Compound; System; Functional; Remark; Result
otherwise H-terminated Si(110); "reaction SiH2CH3* + H* → SiH2* + CH4(g) (elimination from an adsorbed fragment; the group's CH3 leaves with the other site's H) at two bonded surface atoms (Si-SiH2CH3 and Si-H), computational cell spanning 1.25 nm^2"; rev-vdW-DF2//r2SCAN+rVV10; not checked against measurements; activation barrier 2.68 eV
α-cristobalite SiO2(101) with 4.9 single silanols per nm²; "reaction Hf-O-H* + Hf(NMe2)4 → Hf-O-Hf(NMe2)3* + HNMe2 (next cycle's ligand exchange; following O-H* + HfCl4 → O-HfCl3* + HCl and then O-HfCl3* + H2O → O-HfCl2(OH)* + HCl and then O-HfCl2(OH)* + H2O → O-HfCl(OH)2* + HCl and then O-HfCl(OH)2* + H2O → O-Hf(OH)3* + HCl; the grafted Hf is bonded to one O and one OH of the surface), 1.63 nm² cell"; ωB97M-V//r2SCAN+rVV10; "r2SCAN+rVV10 missed its lab check on barriers; a lower path may exist; other bonds change too"; "activation barrier (from the adsorbed state) 0.24 eV; transition-state energy (relative to the separated reactants) -1.98 eV; reverse barrier (from the adsorbed products) 1.15 eV; overall barrier (largest rise from any state to a later one, desorption included) 1.50 eV"
clean Si(001)-2×1; "reaction BH3(g) → BH2* + H* (dissociative adsorption; BH2 goes to the Ge atom and H to the Si atom) at neighbouring atoms of two dimers in one row (bare Si and bare Ge), 2.36 nm² cell"; r2SCAN+rVV10; "this method missed its lab check on barriers; a higher saddle may lie on the way; the saddle covers only a later part of the step"; "activation barrier (from the adsorbed state) 1.14 eV; transition-state energy (relative to the separated reactants) -1.05 eV; reverse barrier 0.38 eV"
pristine β-Si3N4(0001); etch step CF4(g) → CF2 (on 1 N) + 2 F (each on 1 Si) (CF4 breaking its C-F bond), in-plane supercell area: 1.50 nm2; r2SCAN+rVV10; "not checked against measurements; the surface is metastable, as it has a lower form"; "activation barrier (from the adsorbed state) 0.52 eV; transition-state energy (relative to the separated reactants) 0.10 eV; reverse barrier 5.10 eV; overall barrier (largest rise from any state to a later one) 0.52 eV"